compound, symmetry, system, method, remark, result
H2S adsorbed on the clean W(110) surface, -, 0.88 intact molecules per nm², r²SCAN+rVV10, "at best metastable, as a reacted form is lower in r2SCAN+rVV10", shortest adsorbate–surface S–W distance 2.44 Å; largest change in S-H bond length on adsorption 0.024 Å
α-Al2O3, R-3c, "Hf on Al's site next to interstitial H, charge -1, C1 but nearly C3 symmetry, local vibrational mode: the highest of 3, mainly a stretch of Hf-H", r2SCAN meta-GGA, -, fractional contribution of the defect's hydrogen atom to the kinetic energy of the mode 0.99; inclination to the c axis of the motion of the hydrogen atom in the defect 2 deg
dissociative attachment process e + MoO2H → O + Mo(O)H⁻ in the gas phase, -, -, PBE0-D3(BJ)//ωB97X-D3(BJ), not checked against measurements; a ground state's spin is unsure, thermochemical onset at 0 K 5.03 eV
gas-phase reaction ZrCpCl3 → ZrCpCl2 + Cl, -, -, a collision-limit estimate on r²SCAN-D4//PBE0-D3(BJ) with Lindemann falloff, not checked against measurements, "log10 of the upper-bound rate coefficient in s⁻¹ (300 °C, 100 Pa N2 buffer gas) -25.6"
SiHI3 on Co/Si-terminated CoSi(100), -, -, optB88-vdW//rev-vdW-DF2, "the same calculation in rev-vdW-DF2 missed its lab check; an adsorbate has partly split; some starts fell apart, so it may be short-lived", "adsorption energy E_ads (negative = bound) -2.85 eV; formation energy referenced to gas-phase HI, SiH4 and H2 -4.91 eV"
"V_O defect in a stack of a-Ta2O5 sandwiched between TiN(001) electrodes, with added O at an areal density of 5.2 nm⁻²", -, "mixed Ta/Ti site (1 Ta, 1 Ti), 2.0 Å from the electrode's outermost plane at interface 1, 8.6×10¹³ cm⁻²", DFT (PBEsol), one site in one model, "electron transfer to the electrode from the defect (QTAIM/Bader), number of electrons 0.72"
gaseous TaEt, -, name: ethyltantalum, PBE0-D3(BJ)//ωB97X-D3(BJ), "the singlet is spin-contaminated, so the true gap is probably about twice this", singlet energy relative to the triplet (without ZPE) 0.23 eV
SiH2I2/InP(110) adsorption system with a bare substrate, -, "coverage 0.68 per nm², reacted: split into SiH2I (on In and P) and I (on In), 1 I-Si bond opened", rev-vdW-DF2//r²SCAN+rVV10, the same calculation in r2SCAN+rVV10 missed its lab check; other products may be lower, reactive adsorption energy from the gas (negative if exothermic) -1.82 eV